First-principles data

## HfNi6Sb in P4/mmm, tetragonal
r2SCAN meta-GGA results
a-axis length: 3.699 Å
lattice constant c: 7.341 Å
theoretical density: 10.79 g/cm^3
mean nearest-neighbor separation: 2.606 Å
mean bond length at the Hf site for 12-fold coordination: 2.609 Å

## Li2B4O7 in I41cd, tetragonal, O-site F (FO) (site 3 of 4), 1 in 28
HSE06 hybrid DFT results
a-axis length: 9.390 Å
lattice constant c: 11.25 Å
relative change in volume per atom: 2.941 %

## Sr3Cu9Al2 in C2/m, monoclinic, Cu-site Ni (NiCu) (4-fold site), 1 in 18
PET-OMat-S (machine-learned potential) results
substitution energy E_sub: 0.01 eV

## Fr2NaAsBr6 in Fm-3m, (110) surface, 11.7 Å film
r2SCAN+D3(BJ)+SOC results
remark: doubtful: it includes the strain energy of another functional's geometry
γ_surf: 0.24 J/m^2

## Pb3Sn2SeTe4 in Imm2, orthorhombic
DFT (PBEsol) results
remark: doubtful: the gap is so narrow that the bands may be inverted
effective mass of electrons: 0.13 m₀

## Ga3Al5PAs7 in Pm, neutral As vacancy (site 7 of 7), 32-atom cell, from the pure elements
HSE06 hybrid DFT results
remark: doubtful: it includes the strain energy of another functional's geometry
E_form: 4.31 eV

## Sc3SnCN in P-3m1, trigonal
vdW-DF-C09 results
remark: doubtful
near-Fermi-level density of states (DOS, window half-width ≈ 0.4 eV): 0.355 states/eV per atom

## cubic K3Bi, Bi-site Sb (SbBi), 1 in 8
MACE-MPA-0 (machine-learned potential) results
substitution energy E_sub: -0.14 eV